DFT results

At the r2SCAN+rVV10 level, the reaction MoO2Cl2 → MoO2Cl2* (between the inhibitors) at a full inhibitor layer of butanal (bound by butanal → C4H7O* + ½ H2; 5.9 per nm²) on bare Mo(110) (1.54 nm² cell) (remark: not checked against measurements; the adsorbed precursor is ionized, so this holds only at about one per cell; the top may be a constrained point on the way into the layer) shows an energy barrier with respect to the adsorbed state of 1.21 eV.
At the rev-vdW-DF2//r2SCAN+rVV10 level, the reaction MoO2Cl2 → MoO2Cl* + Cl* at a full inhibitor layer of 3-hexyne (bound by hexyne → C6H9* + ½ H2; 3.4 per nm²) on bare W(110) (1.48 nm² cell) (remark: not checked against measurements) shows a reaction energy from the separated reactants to the adsorbed products of -1.43 eV.
At the HSE06 on r2SCAN geometries level, 4H-SiC (P63mc) with P on 2.08% of the Si sites (1.0×10²¹ cm⁻³) (periodic array of neutral dopants, site beside 4 C (quasi-cubic), at the undoped r2SCAN lattice, site symmetry 3m, no spin-orbit coupling) (remark: this method missed its lab check; another form is close in energy, and other methods may prefer it) shows a calculated change in Eg with doping (host-like valence edge to host-like conduction edge) of -0.028 eV.
According to ωB97M-V//r2SCAN+rVV10, the reaction Hf* + F* + SiI4(g) → HfI* + SiFI3(g) at a top Hf atom (originally bonded to already come out onto the surface, 6.3 Å from its site, and has 6 F) on fluorine-terminated m-HfO₂(1̄11) with a F surface density of 18.3 nm⁻² (surface: rebuilt, cell area: 1.31 nm²) (remark: not checked against measurements; the surface has many rebuilt forms, and lower ones may exist; the surface is metastable, as it has a lower form) has a ligand-uptake reaction energy of -0.21 eV.
According to optB88-vdW//r2SCAN+rVV10, the reaction Ti(NMe2)4 → C8H23N4Ti* + H* (by C-H scission; Ti(NMe2)4 = tetrakis(dimethylamido)titanium) at a full inhibitor layer of aniline (bound by aniline → C6H6N* + ½ H2; 1.9 per nm²) on Ru (0001), bare (simulation cell cross-section 1.57 nm²) (remark: not checked against measurements) has an ETS − E(separated reactants) of -0.27 eV, an energy barrier with respect to the adsorbed state of 0.83 eV, an inhibitor-induced shift in transition-state energy (inhibited minus uninhibited surface, each at its best site) of 2.26 eV and a reaction energy from the separated reactants to the adsorbed products of -0.96 eV.
According to r2SCAN on HSE06 geometries, gold replacing silicon in low quartz (silica) (charge 0, spin 1/2, about C1 symmetry, nucleus: O with 2 Si at 1.61 to 1.63 Å, 2.46 Å from the atom with the most spin) has a ¹⁷O nuclear quadrupole coupling e²Qq/h of -4.50 MHz and a Voronoi spin population of the atom of 0.043 electrons.
At the optB88-vdW//r2SCAN+rVV10 level, the reaction Hf(NMe2)4 → Hf(NMe2)3* + NMe2* (Hf(NMe2)4 = tetrakis(dimethylamido)hafnium) at a full inhibitor layer of (dimethylamino)trimethylsilane (bound by SiMe3(NMe2) + H* → SiC3H9* + C2H7N; 2.7 per nm²) on amorphous MoO3 with 4.1 OH per nm² (a model of molybdenum's native oxide) (1.46 nm² cell) (remark: not checked against measurements; a surface atom is drawn up, over an unknown barrier; from a constrained structure, not a true saddle; one patch of a glass that a learned potential made) shows an ETS − E(separated reactants) of -0.28 eV, an energy barrier with respect to the adsorbed state of 0.80 eV and an inhibitor-induced shift in transition-state energy (inhibited minus uninhibited surface, each at its best site) of 1.10 eV.
According to DFT-PBEsol, Rh (fcc) sigma-3 (111)[11̄0] symmetric tilt grain boundary containing B (one segregated atom for every 0.75 nm² of boundary) (remark: only its sign in r2SCAN was checked against measurements) has a Rice-Wang strengthening energy per solute atom (positive = strengthening, negative = embrittling), solute in its most stable site on either fracture surface of -0.32 eV.
At the harmonic transition-state theory on optB88-vdW//rev-vdW-DF2 level, H₂(ads) + Cl(ads) → HCl(ads) + H(ads) on Si-terminated Mo₃Si(110) (remark: the same calculation in rev-vdW-DF2 missed its lab check on barriers) shows a log10 of the forward reaction rate per site in s⁻¹ at unit coverages and 200 °C of 2.3, a log10 of the forward reaction rate per site in s⁻¹ at unit coverages and 300 °C of 4.3, a log10 of the forward reaction rate per site in s⁻¹ at unit coverages and 400 °C of 5.8 and a common logarithm of the rate constant of the back reaction in s⁻¹ per site, at 300 °C and unit coverages of 13.1.
According to DFT (r2SCAN), SiGe (F-43m) with In on 3.7% of the Ge sites (8.7×10²⁰ cm⁻³) (ordered alloy, periodic array of neutral dopants, at the undoped r2SCAN lattice, site symmetry -43m) (remark: not checked against measurements) has an average In nearest-neighbor distance of 2.508 Å, a displacement of the In atom from its ideal lattice site of 0.00 Å and a ⟨dNN⟩ of the replaced atom in the pure host of 2.402 Å.
At the detailed balance with unit sticking on r2SCAN+rVV10//rev-vdW-DF2 level, HCl adsorbed on Ni-terminated δ-Ni₂Si(100) (axes b < a < c) (remark: the same calculation in rev-vdW-DF2 missed its lab check on binding energies; some starts fell apart, so it may be short-lived) shows a log10 of the thermal desorption rate constant k_des in s⁻¹ at 200 °C of 8.3, a log10 of the thermal desorption rate constant k_des in s⁻¹ at 300 °C of 9.2 and a log10 of the thermal desorption rate constant k_des in s⁻¹ at 400 °C of 9.9.
At the DFT (r2SCAN) level, an O atom (bonded to 3 In and 1 Ga; 2.53 Å from the defect) at an O vacancy holding one H (charge -1; as H on metal; the missing O was bonded to 2 In and 1 Zn; nearest metals In at 1.8 Å, In at 1.8 Å, Zn at 2.0 Å, Ga at 3.0 Å and Ga at 3.4 Å) in amorphous InGaZnO₄ cooled from the melt at 3 K/ps (remark: not checked against measurements; a learned potential made the glass; metals trap two of the electrons, and in HSE06 such forms are almost never as stable as charge +1; without the cell's charged background, about 0.2 eV higher per unit of positive charge; with the core hole its sign may differ) shows an O 1s BE shift (initial state only) vs. mean O BE of the defect-free film of 0.00 eV and an initial-state O 1s core-level binding energy shift relative to the same atom in the defect-free structure of -0.25 eV.